Crystal, Symmetry, System, Theory, Remark, Result
Bi2Si3O9, P6_3/m, "O vacancy defect (v_O), 6h site at (0.06, 0.81, 0.25)", r2SCAN with HSE06 band edges, further charges may be stable, "ZPL energy for electron capture by the +2 charge state 2.68 eV; reorganization energy for electron capture by the q = +2 defect 1.75 eV; mean phonon energy ħω for electron capture at q = +2 31 meV; Huang–Rhys factor (lower bound) for electron capture in the +2 charge state 55.7; classical activation energy for non-radiative electron capture by a centre of charge +2 0.12 eV; free-to-bound emission peak (radiative electron capture, initial q = +2) 0.93 eV"
CaAl4S7, Pmn21, -, r2SCAN with HSE06 band edges, -, n-type doping limit (E_CBM − EF) 1.19 eV